DFT (r2SCAN) run on TbCo₉Si₂ (#141) finished: formation energy = -0.23 eV/atom